formula & space group & system & method & remark & result \\
\hline
In-Ga-Zn oxide (amorphous, 1:1:2 metal atomic ratio) & - & Zn atom (neighbours O at 1.92, 1.99, 2.06 and 2.11 Å; H at 1.67 Å; nearest metal Zn at 2.82 Å; 1.67 Å from the defect) at interstitial H (charge 0; as H on metal; nearest metals Zn at 1.7 Å, Zn at 1.7 Å, Ga at 2.7 Å, Zn at 3.1 Å and In at 3.2 Å) & DFT-r2SCAN & a learned potential made the glass; the structure isn't a minimum in HSE06; the isotropic part lacks core polarization; this form is never the stable one in HSE06 & ⁶⁷Zn Fermi contact coupling constant -50.1 MHz; smallest-magnitude principal value of the ⁶⁷Zn hyperfine tensor -38.7 MHz; intermediate-magnitude principal component of the zinc-67 hyperfine interaction -41.5 MHz; ⁶⁷Zn hyperfine principal value (largest in magnitude) -70.1 MHz \\
wurtzite GaN & - & H–Ge defect pair (H_i–Ge_Ga), N↑ − N↓ equivalent to 1 μB at q = +1 and 0 μB at q = 0, higher-lying local minimum at q = 0 & HISS + one-dimensional multiphonon theory with HSE06 coupling & one charge is never the lowest (negative U); the pair isn't bound at some charges; near or past the s-wave limit, so it only shows fast capture; such values missed their lab check badly, and real capture can be far faster & σ_n (direct multiphonon, 300 K, q = +1) 7.8e-13 cm² \\
HfZrO4 & P-1, triclinic & Au-on-Zr substitution (AuZr), chemically ordered alloy & DD-RSH-CAM & - & emission linewidth at 300 K for hole capture by the -2 charge state 0.77 eV \\
β-ZrF4 (-111) surface & - & reaction Zr* + 4 F* + 2 Hacac(g) → Zr vacancy + ZrF2(acac)2(g) + 2 HF(g) at a top Zr atom (originally bonded to 6 F), periodic surface cell, 1.80 nm² in area & HSE06-D3(BJ)//r2SCAN+rVV10 & r2SCAN+rVV10 missed its lab check on which materials etch & overall ΔE per removed atom 1.99 eV \\
w-AlN:Fe with Fe at 16.7% of cation sites & - & unstressed single-domain crystal, disorder represented by a single Al40Fe8N48 quasirandom cell & DFT-HSE06 & not checked against measurements; an electronic state is unsure & piezoelectric stress coefficient e33 1.42 C/m2; piezoelectric stress coefficient e31 -0.55 C/m2; piezoelectric stress coefficient e15 -0.26 C/m2; substrate-clamped piezoelectric coefficient (e31,f) -1.02 C/m2 \\
fourth intermediate in the aqueous cleavage of the Si-O bond of SiF3-OB(OH)2 (a cluster model of borosilicate glass) by H3PO4 & - & 3 further explicit waters, etchant at 1 mol/L, associative path; at this point: adduct & B3LYP-D4/C-PCM & - & length of the Si–O bond to the leaving group 2.097 Å \\
gas-phase dissociative ionization e⁻ + SnH2(OMe)2 → SnH(OMe)2⁺ + H + 2 e⁻ & - & - & r2SCAN-D4//ωB97X-D3(BJ) & not checked against measurements & thermodynamic threshold (T = 0 K) 10.32 eV \\
OsAl & Pm-3m, cubic & Os vacancy (VOs) & r2SCAN + dilute-defect thermodynamics & not checked against measurements & effective defect formation energy in the stoichiometric compound at low temperature 1.50 eV \\